First-principles data

ωB97M-V (PySCF, basis: jun-cc-pV(Q+d)Z) predicts that the AlCl insertion step at the H3Si–SnH3 bond has a ΔE‡ for insertion of 102.26 kJ mol⁻¹, a ΔE_rxn of -61.36 kJ mol⁻¹ and an attacker singlet/triplet gap of 318.81 kJ mol⁻¹.
PET-MAD (a learned potential) predicts that As hopping along O-Si⁴⁺-NH(for O) at a Si(111)/SiO2 interface, model D (around 24: Si-O-Si 145° and 134°) has a form. energy w.r.t. the atom in c-Si of 4.12 eV and a ΔE of the hop of 0.554 eV.
the mean of r²SCAN and BEEF-vdW predicts that O adsorbed on monolayer Ir on Os(0001) under -4.2% strain has an E_ads(O) at 1/4 ML of -1.30 eV, an energy of adsorption of additional oxygen from 1/4 up to 1/2 monolayer coverage of -0.956 eV, a change in surface work function upon adsorption of 1/4 ML of 0.44 eV, a frequency of the oxygen vibration normal to the surface at 1/4 ML coverage of 521 cm^-1 and an E(swapped) − E(unswapped) for the top two layers under oxygen of -0.15 eV/atom.
LDA (Quantum ESPRESSO, on a learned potential's structure, mesh ang: 40) predicts that a Σ3 (110) twist boundary in molybdenum with interstitial oxygen at position 1 has a segregation energy per defect of -1.41 eV and a grain boundary energy (GBE) of -0.456 J m-2.
r²SCAN (VASP, relaxed, k points: 6) predicts that the Ga dopant occupying Si site 1 in layer 1 of an amorphous Ti0.50(Si,Ge)0.50 contact to Si0.5Ge0.5 (2 Ge and 2 Si nearest neighbors, sample 11) has a segregation energy relative to the bulk of -0.441 eV, a change in electron barrier height (ΔΦB,n) of 0.493 eV and a ΔV on dopant incorporation of 2.53 Å³.
PET-MAD (a learned potential) predicts that N hopping along O-Si⁴⁺-O at a Si(001)/SiO2 interface, model A (around 21: Si-O-Si 144° and 139°) has a ΔE of the hop of 0.440 eV and a diffusion barrier of 1.02 eV.
r²SCAN (VASP, relaxed) predicts that S for Ge in the film (site 6, with 3 Ti and 4 Ge as neighbours) at a contact of amorphous Ti0.50(Si,Ge)0.50 on Si0.5Ge0.5, sample 1 has a segregation energy relative to the bulk of -2.09 eV, a change in electron barrier height (ΔΦB,n) of 0.164 eV and a ΔV on dopant incorporation of 3.71 Å³.
a tunnelling model on r²SCAN (VASP, unrelaxed) predicts that the Se dopant occupying Si site 1 in layer 4 of an amorphous Ti0.33(Si,Ge)0.67 contact to Si0.5Ge0.5 (1 Ge and 3 Si nearest neighbors, sample 4) has a log₁₀[ρc/(Ω cm²)] of -9.45.
HSE06 gives the Pb jump along Ge–Si⁺–O (substitutional Ge at the Si⁰ site) at the +3.2%-strained Si(110)–SiO2 interface (model C, entry 45: Si–Si = 2.39 Å, Si–O–Si = 141°) a form. energy w.r.t. the atom in c-Si of 3.15 eV and a ΔE of the hop of -1.90 eV.
MP2 (Psi4) gives the AlH insertion step at the H3Si–PH2 bond a dissociation energy of the complex back to reactants of 29.29 kJ mol⁻¹, a ΔE‡ for insertion of 37.60 kJ mol⁻¹ and a ΔE_rxn of -149.24 kJ mol⁻¹.
PET-MAD (a learned potential) gives a Σ11(113) grain boundary in Cu with C in hole 1, in a 4-fold cell a segregation energy per defect of -0.714 eV, a grain boundary energy (GBE) of 0.0733 J m-2 and a grain boundary excess volume of 0.200 angstrom.
PET-MAD (a learned potential) predicts that a Σ3(111) grain boundary in Cu with S in hole 3, in a 3-fold cell has a segregation energy per defect of -0.0903 eV, a grain boundary energy (GBE) of -0.0657 J m-2 and a grain boundary excess volume of 1.47 angstrom.
PET-MAD (a learned potential, unrelaxed) gives the S_Si defect coordinated to 2 Ti and 3 Si at site 1 in plane 1 of Si/a-Ti0.33Si0.67 junction sample 1 a segregation energy relative to the bulk of -0.892 eV.
BEEF-vdW (Quantum ESPRESSO) gives O/Co(1 ML)/Cu/Ni(111) an E_ads(O) at 1/4 ML of -2.75 eV, an energy of adsorption of additional oxygen from 1/4 up to 1/2 monolayer coverage of -1.83 eV, a differential O adsorption energy from 1/2 to 1 ML of -1.15 eV and a frequency of the oxygen vibration normal to the surface at 1/4 ML coverage of 480 cm^-1.
HSE06 + SOC predicts that the arsenic dopant replacing silicon at site 7 of atomic plane 5 (coordinated by 4 Si) at the interface between silicon and amorphous Ti0.50Si0.50, wide sample 1 has a segregation energy relative to the bulk of -0.34 eV and a change in electron barrier height (ΔΦB,n) of -0.421 eV.
PET-MAD (a learned potential) gives oxygen adsorbed on +4%-strained Re(0001) with a subsurface Pt layer an E_ads(O) at 1/4 ML of -5.04 eV, an energy of adsorption of additional oxygen from 1/4 up to 1/2 monolayer coverage of -4.83 eV, a differential O adsorption energy from 1/2 to 1 ML of -3.95 eV and a frequency of the oxygen vibration normal to the surface at 1/4 ML coverage of 481 cm^-1.
HSE06 gives Ge hopping along Si²⁺-S(for O)-Si⁴⁺ at a Si(001)/SiO2 interface, model A (across 19: Si-O-Si 144°) a form. energy w.r.t. the atom in c-Si of 3.80 eV and a ΔE of the hop of -0.0665 eV.
PET-MAD (a learned potential) predicts that the Ru (10-12) GB with O_i at site 1 in a 2× cell has a segregation energy per defect of -0.543 eV, a grain boundary energy (GBE) of 0.485 J m-2 and a grain boundary excess volume of 0.260 angstrom.
r²SCAN (VASP, on a learned potential's structure, cutoff ev: 450, mesh ang: 32, semicore: True) predicts that a (11-23) ruthenium grain boundary (form 2) containing a monovacancy on the spacious lattice site has a segregation energy per defect of -0.461 eV and a grain boundary energy (GBE) of 3.45 J m-2.
r2SCAN predicts that a Σ9(221) GB in copper containing a monovacancy at the large-volume site has a segregation energy per defect of -1.10 eV, a grain boundary energy (GBE) of 0.927 J m-2, a grain boundary excess volume of 0.341 angstrom and a specific resistance AR of 0.1958 fΩ m².
PET-MAD (a learned potential, free layers: 1, layers: 3) gives O adsorbed on monolayer Pt on Ag(111) under +3% strain an E_ads(O) at 1/4 ML of -3.07 eV, an energy of adsorption of additional oxygen from 1/4 up to 1/2 monolayer coverage of -2.08 eV, a differential O adsorption energy from 1/2 to 1 ML of -0.468 eV and a frequency of the oxygen vibration normal to the surface at 1/4 ML coverage of 300 cm^-1.
PET-MAD (a learned potential) gives the Σ17(530) W GB with Cl_i (site 1) + Cl_i (site 3) a segregation energy per defect of -4.10 eV, a grain boundary energy (GBE) of -2.03 J m-2 and a grain boundary excess volume of 1.42 angstrom.
r²SCAN (VASP, relaxed) predicts that the Sb_Si defect coordinated to 1 Ti and 4 Si at site 1 in plane 2 of Si/a-Ti0.50Si0.50 junction sample 2 has a segregation energy relative to the bulk of -0.553 eV, a change in electron barrier height (ΔΦB,n) of -0.0491 eV and a ΔV on dopant incorporation of 10.5 Å³.
PET-MAD (a learned potential) predicts that the Ru(11-22) GB with S_i at site 2 and S_Ru at the small-volume site has a segregation energy per defect of -0.464 eV and a grain boundary excess volume of 1.33 angstrom.
PET-MAD (a learned potential) gives a Σ5(210) grain boundary in Co a grain boundary energy (GBE) of 1.50 J m-2 and a grain boundary excess volume of 0.275 angstrom.
PET-MAD (a learned potential) predicts that the selenium jump along the Si⁴⁺-O-Al linkage in model B of amorphous SiO2 (aluminum in place of Si⁴⁺, across site 2, Si-O-Si bond angle of 117°) has a form. energy w.r.t. the atom in c-Si of 1.32 eV and a ΔE of the hop of -0.597 eV.
r2SCAN predicts that Sb in a void of the film (site 3, with 4 Ti, 3 Ge and 3 Si as neighbours) at a contact of amorphous Ti0.50(Si,Ge)0.50 on Si0.5Ge0.5, sample 17 has a ΔV on dopant incorporation of 5.04 Å³, a residual energy (dopant removed) of 0.00039 eV and a magnitude of the volume change remaining once the dopant is removed of 0.19 Å³.
HSE06 (our DFT code, free layers: 2, layers: 4) gives O adsorbed on monolayer Re on Ru(0001) under -1% strain an E_ads(O) at 1/4 ML of -3.29 eV, an energy of adsorption of additional oxygen from 1/4 up to 1/2 monolayer coverage of -3.28 eV and a change in surface work function upon adsorption of 1/4 ML of 0.05 eV.
r²SCAN (our DFT code, unrelaxed) predicts that Se for Si in plane 3 (site 2, with 4 Si as neighbours) at a contact of amorphous Ti0.50Si0.50 on Si, sample 1 has a segregation energy relative to the bulk of -0.454 eV and a change in electron barrier height (ΔΦB,n) of -0.361 eV.
a tunnelling model on r²SCAN (VASP, relaxed, k points: 4) predicts that B for Si in plane 4 (site 1, with 4 Si as neighbours) at a contact of amorphous Ti0.50Si0.50 on Si, sample 9 has a log₁₀[ρc/(Ω cm²)] of -9.19.
r²SCAN (VASP, relaxed, k points: 4) gives substitutional P on Si site 1 of plane 3, with 4 Si nearest neighbors, in sample 4 of an amorphous Ti0.33Si0.67 contact to Si a segregation energy relative to the bulk of -0.629 eV, a change in electron barrier height (ΔΦB,n) of -0.710 eV and a ΔV on dopant incorporation of -3.34 Å³.
r²SCAN (VASP, relaxed) gives substitutional P on Ge site 1 of plane 2, with 4 Ge nearest neighbors, in sample 2 of an amorphous Ti0.50Ge0.50 contact to Ge a segregation energy relative to the bulk of -0.665 eV, a change in electron barrier height (ΔΦB,n) of -0.233 eV and a ΔV on dopant incorporation of -1.98 Å³.